Computed values

4H-SiC(0001) with single-bilayer steps and hydrogen passivation everywhere but the reaction site, reaction SiCl2(g) → SiCl2* (addition to dangling bonds; the Si atom bridges the two sites) at an atom of a step's edge and a top atom bonded to it (bare C and bare Si), in-plane supercell area 2.62 nm² / r2SCAN+rVV10 / d(Si-C) of the new bond, product 1.90 Å / length of the newly formed Si-Si bond in the product 2.26 Å